Simulation summary

At the r²SCAN level, fluorine trapped by the boron vacancy in HfB2 in No. 191 (fluorine with 3 Hf and 4 B in its coordination shell) shows a F Bader charge of -0.82 e and a F Bader volume of 7.5 Å3.

At the LAK on r2SCAN geometries level, ZnO (P63mc) with Ti on 6.25% of the Zn sites (2.6×10²¹ cm⁻³) (periodic array of neutral dopants, at the undoped r2SCAN lattice, site symmetry m, no spin-orbit coupling) (remark: the same calculation in HSE06 missed its lab check; another form is close in energy, and other methods may prefer it) shows a conductivity effective mass along c (pristine host, rigid-band model, same electron density) of 0.567 m_e and a conductivity effective mass perpendicular to c (pristine host, rigid-band model, same electron density) of 0.586 m_e.

At the transition-state theory on HSE06-D3(BJ)//r2SCAN+rVV10 level, the reaction O-SnMe3* + H2O → O-SnMe2(OH)* + CH4 (co-reactant's ligand exchange; following O-H* + SnMe4 → O-SnMe3* + CH4; the grafted Sn is bonded to one O of the surface) on hydroxylated rutile-phase SnO2(110) bearing 4.7 terminal and 4.7 bridging OH groups per nm² (surface supercell of 1.29 nm²) (remark: r2SCAN+rVV10 missed its lab check on barriers; other bonds change too; sensitive to the slab's thickness) shows a base-10 logarithm of the rate constant (s⁻¹) at 300 °C, with the adsorbed state as the initial state of -1.0 and a base-10 logarithm of the rate constant (s⁻¹) at 400 °C, with the adsorbed state as the initial state of 0.9.

At the binary-encounter-Bethe (BEB) theory on G0W0 levels//ωB97X-D3(BJ) level, gaseous InCl2(AsH3) (name: (arsine)dichloroindium) (remark: this method missed its lab check) shows a peak electron-impact total ionization cross section (TICS) of 16.9 Å².

At the HSE06 level, a Si vacancy near the interface of HfO2/SiO2 on Si(110) (2.7 Å into the Si from interface 4, the lower (110) face of Si against SiO2, at a site bonded to 4 Si, Fermi level at the VBM of Si, against Si) (remark: one site in one model; a nearby site is lower; a lower state of another sort isn't counted; not checked against measurements) shows a formation energy (q = 0) of 3.20 eV.

According to rev-vdW-DF2 on r2SCAN+rVV10 geometries, the reaction Si-N + HBr → Si-Br + H-N of one molecule with one Si-N bond in amorphous SiOCN containing 11 atomic percent hydrogen (modeled as Si40O40N18C10H14) (lowest value found among bonds of this type) (remark: the same calculation in r2SCAN+rVV10 missed its lab check on reaction energies; the glass is a bond-switching model) has an overall reaction energy from the free gas molecule and guest-free glass to the product (negative if downhill) of -0.79 eV.

At the r2SCAN+rVV10 level, t-phase (P42/nmc) ZrO2 with Sr dopants on 3.12% of cation sites and both compensating (1.56%) and uncompensated (1.56%) vacancies on the O sublattice (no applied stress, one SQS realization with cell contents Zr31SrO62) (remark: not checked against measurements) shows a shortest edge length of the pseudo-cubic unit cell of 5.100 Å, an intermediate axis length of the pseudocubic unit cell of 5.100 Å and a longest edge of the pseudocubic cell of 5.191 Å.

At the r2SCAN+rVV10 level, GaN in the flat-layer P6_3/mmc-type hexagonal structure (planarity imposed), with Mg on 8.33% and Hf on 8.33% of cation sites (on a wurtzite-phase (0001) template at -2% epitaxial strain, single quasirandom Ga40Mg4Hf4N48 supercell) (remark: not checked against measurements) shows a unit-cell parameter a of 3.164 Å and a lattice parameter c of 5.191 Å.